| formula | space group | case | method | remark | result |
|---|---|---|---|---|---|
| TiMo3Se7Te | P1 | Bi substituting for Se (site 3 of 7), 1 in 14 | optB88-vdW | - | density of states within about 0.4 eV of the Fermi level 0.554 states/eV per atom |
| BaPt₂In | P6₃/mmc | - | WC | doubtful | density of states within about 0.4 eV of the Fermi level 0.407 states/eV per atom |
| V₆WGe | Pm3̄ | neutral Ge-on-vanadium antisite, periodic cell with 32 atoms | r²SCAN+SOC | - | density of states within about 0.4 eV of the Fermi level 0.876 states/eV per atom |
| ZrPt2Se4Te2 | P3m1 | Sc substituting for Zr, 1 in 4 | r²SCAN+D3(BJ)-ATM | - | density of states within about 0.4 eV of the Fermi level 0.157 states/eV per atom |
| HfCoSi | P4/nmm | neutral Hf vacancy, periodic cell with 24 atoms | r2SCAN meta-GGA | - | density of states within about 0.4 eV of the Fermi level 0.572 states/eV per atom |
| Ta₂NiAl₃ | R3̄m | - | AM05 | - | density of states within about 0.4 eV of the Fermi level 0.567 states/eV per atom |
| skutterudite SrPt₄Ge₁₂ | - | Pt-site Au, Au doping level: 12.5% | r²SCAN+SOC | - | density of states within about 0.4 eV of the Fermi level 0.456 states/eV per atom |
| W₂MoCrC₃N | P1 | - | DFT (PBEsol) | - | density of states within about 0.4 eV of the Fermi level 0.268 states/eV per atom; energy of mixing from W2MoCrN4 and W2MoCrC4 in the P-62m structure -46.46 meV/atom |
| Ru₅PdGa₆ | C2/m | Ga-site Pb (next to 6 Ga, 1 Pd and 7 Ru), 1 in every 12 substituted | r2SCAN meta-GGA | - | density of states within about 0.4 eV of the Fermi level 0.481 states/eV per atom |
| ordered Hf₀.₅Zr₀.₅Cr₂ | F4̄3m | neutral Hf vacancy, periodic cell with 24 atoms | r²SCAN-L | - | density of states within about 0.4 eV of the Fermi level 1.164 states/eV per atom |
| CrB-type tantalum monoboride | - | Ta-site Nb, Nb doping level: 12.5% | HISS+SOC | - | density of states within about 0.4 eV of the Fermi level 0.160 states/eV per atom |
| Fe2CoPtB2 | Fmm2 | neutral B vacancy, 36-atom cell | r2SCAN meta-GGA | - | density of states within about 0.4 eV of the Fermi level 0.558 states/eV per atom; spin polarisation near the Fermi level -54.38 %; net spin moment of the cell 40.56 μB; largest spin moment on one atom 2.849 μB |